First-principles data

At the r²SCAN level, MgCdSe2 (P-4m2) shows an elastic Debye temperature θ$_{D}$ of 213.4 K.